Calculated properties

Ti2Ga3 in P4/m, r2SCAN structure / r2SCAN + Boltzmann transport with a constant relaxation time (remark: this method missed its lab check on Hall coefficients for a constant mean free path; the mean Hall coefficient's sign depends on the scattering that is assumed) / ordinary Hall effect (OHE) coefficient in a weak a-axis magnetic field at 295 K (negative for electrons): 0.324 ×10⁻¹⁰ m³/C / ordinary Hall coefficient R0 in the low-field limit (T = 295 K, H ∥ c, negative for electrons): -2.03 ×10⁻¹⁰ m³/C / ordinary Hall effect (OHE) coefficient averaged over orientations at 295 K (weak field, negative for electrons): -0.460 ×10⁻¹⁰ m³/C
Zr5CuSb3 in P63/mcm, r2SCAN structure / HSE06 + Boltzmann transport with a constant mean free path (remark: the same calculation in r2SCAN missed its lab check; so anisotropic that a polycrystal's value can lie far from the mean) / ordinary Hall effect (OHE) coefficient in a weak a-axis magnetic field at 295 K (negative for electrons): 4.04 ×10⁻¹⁰ m³/C / ordinary Hall coefficient R0 in the low-field limit (T = 295 K, H ∥ c, negative for electrons): -20.2 ×10⁻¹⁰ m³/C / ordinary Hall effect (OHE) coefficient averaged over orientations at 295 K (weak field, negative for electrons): -4.05 ×10⁻¹⁰ m³/C
SrPd2Bi2 in P21/m, r2SCAN structure, axes b < a < c / r2SCAN + SOC + Boltzmann transport with a constant mean free path (remark: the same calculation in r2SCAN missed its lab check; without dispersion, so weakly bound layers or chains may lie too far apart; a component's sign depends on the scattering that is assumed; so anisotropic that a polycrystal's value can lie far from the mean) / ordinary Hall effect (OHE) coefficient averaged over orientations at 295 K (weak field, negative for electrons): 2.10 ×10⁻¹⁰ m³/C
V3GeC in Cmcm, r2SCAN structure, axes a < c < b / r2SCAN + Boltzmann transport with a constant mean free path (remark: this method missed its lab check; so anisotropic that a polycrystal's value can lie far from the mean) / ordinary Hall effect (OHE) coefficient in a weak a-axis magnetic field at 295 K (negative for electrons): -0.864 ×10⁻¹⁰ m³/C / ordinary RH at 295 K (H ∥ b, low-field limit, negative if electron-like): -0.048 ×10⁻¹⁰ m³/C / ordinary Hall coefficient R0 in the low-field limit (T = 295 K, H ∥ c, negative for electrons): -7.89 ×10⁻¹⁰ m³/C / ordinary Hall effect (OHE) coefficient averaged over orientations at 295 K (weak field, negative for electrons): -2.93 ×10⁻¹⁰ m³/C
PdTeI in P42/mmc, r2SCAN structure / PBEsol + Boltzmann transport with a constant relaxation time (remark: the same calculation in r2SCAN missed its lab check on Hall coefficients for a constant mean free path; without dispersion, so weakly bound layers or chains may lie too far apart; so anisotropic that a polycrystal's value can lie far from the mean) / ordinary Hall effect (OHE) coefficient in a weak a-axis magnetic field at 295 K (negative for electrons): -1.07 ×10⁻¹⁰ m³/C / ordinary Hall coefficient R0 in the low-field limit (T = 295 K, H ∥ c, negative for electrons): -80.6 ×10⁻¹⁰ m³/C / ordinary Hall effect (OHE) coefficient averaged over orientations at 295 K (weak field, negative for electrons): -27.6 ×10⁻¹⁰ m³/C
Cu in Fm-3m / PBEsol + Boltzmann transport with electron-phonon scattering (remark: the same calculation in r2SCAN missed its lab check on Hall coefficients for a constant mean free path) / ordinary RH (295 K, B → 0): -0.389 ×10⁻¹⁰ m³/C / lattice-scattering-limited Hall mobility at 295 K: 24 cm²/(V s)
Na3B20 in Cmmm, r2SCAN structure, axes c < a < b / HSE06 + Boltzmann transport with a constant mean free path (remark: the same calculation in r2SCAN missed its lab check; a component's sign depends on the scattering that is assumed; so anisotropic that a polycrystal's value can lie far from the mean) / ordinary Hall effect (OHE) coefficient in a weak a-axis magnetic field at 295 K (negative for electrons): 40.9 ×10⁻¹⁰ m³/C / ordinary RH at 295 K (H ∥ b, low-field limit, negative if electron-like): 11.2 ×10⁻¹⁰ m³/C / ordinary Hall coefficient R0 in the low-field limit (T = 295 K, H ∥ c, negative for electrons): -1.64 ×10⁻¹⁰ m³/C / ordinary Hall effect (OHE) coefficient averaged over orientations at 295 K (weak field, negative for electrons): 16.8 ×10⁻¹⁰ m³/C
CaPtGe in Pnma, r2SCAN structure, axes b < a < c / PBEsol + Boltzmann transport with a constant relaxation time (remark: the same calculation in r2SCAN missed its lab check on Hall coefficients for a constant mean free path; a component's sign depends on the scattering that is assumed) / ordinary Hall effect (OHE) coefficient in a weak a-axis magnetic field at 295 K (negative for electrons): 5.60 ×10⁻¹⁰ m³/C / ordinary RH at 295 K (H ∥ b, low-field limit, negative if electron-like): -1.35 ×10⁻¹⁰ m³/C / ordinary Hall coefficient R0 in the low-field limit (T = 295 K, H ∥ c, negative for electrons): -0.122 ×10⁻¹⁰ m³/C / ordinary Hall effect (OHE) coefficient averaged over orientations at 295 K (weak field, negative for electrons): 1.37 ×10⁻¹⁰ m³/C
YMgZn in P-62m, r2SCAN structure / r2SCAN + SOC + Boltzmann transport with a constant mean free path (remark: the same calculation in r2SCAN missed its lab check; so anisotropic that a polycrystal's value can lie far from the mean) / ordinary Hall effect (OHE) coefficient in a weak a-axis magnetic field at 295 K (negative for electrons): 0.791 ×10⁻¹⁰ m³/C / ordinary Hall coefficient R0 in the low-field limit (T = 295 K, H ∥ c, negative for electrons): 11.2 ×10⁻¹⁰ m³/C / ordinary Hall effect (OHE) coefficient averaged over orientations at 295 K (weak field, negative for electrons): 4.25 ×10⁻¹⁰ m³/C
ZrGeSb in P4/nmm, r2SCAN structure / LAK + Boltzmann transport with a constant mean free path (remark: the same calculation in r2SCAN missed its lab check; a component's sign depends on the scattering that is assumed; so anisotropic that a polycrystal's value can lie far from the mean) / ordinary Hall effect (OHE) coefficient in a weak a-axis magnetic field at 295 K (negative for electrons): 3.41 ×10⁻¹⁰ m³/C / ordinary Hall coefficient R0 in the low-field limit (T = 295 K, H ∥ c, negative for electrons): 3.93 ×10⁻¹⁰ m³/C / ordinary Hall effect (OHE) coefficient averaged over orientations at 295 K (weak field, negative for electrons): 3.58 ×10⁻¹⁰ m³/C
Sr2Cu6P5 in I4/mmm, r2SCAN structure / HSE06 + Boltzmann transport with a constant mean free path (remark: the same calculation in r2SCAN missed its lab check) / ordinary Hall effect (OHE) coefficient in a weak a-axis magnetic field at 295 K (negative for electrons): 20.7 ×10⁻¹⁰ m³/C / ordinary Hall coefficient R0 in the low-field limit (T = 295 K, H ∥ c, negative for electrons): 9.67 ×10⁻¹⁰ m³/C / ordinary Hall effect (OHE) coefficient averaged over orientations at 295 K (weak field, negative for electrons): 17.0 ×10⁻¹⁰ m³/C
YAu in Cmcm, r2SCAN structure, axes a < c < b / HSE06 + Boltzmann transport with a constant mean free path (remark: the same calculation in r2SCAN missed its lab check; the mean Hall coefficient's sign depends on the scattering that is assumed) / ordinary Hall effect (OHE) coefficient in a weak a-axis magnetic field at 295 K (negative for electrons): -0.297 ×10⁻¹⁰ m³/C / ordinary RH at 295 K (H ∥ b, low-field limit, negative if electron-like): 0.315 ×10⁻¹⁰ m³/C / ordinary Hall coefficient R0 in the low-field limit (T = 295 K, H ∥ c, negative for electrons): 1.98 ×10⁻¹⁰ m³/C / ordinary Hall effect (OHE) coefficient averaged over orientations at 295 K (weak field, negative for electrons): 0.664 ×10⁻¹⁰ m³/C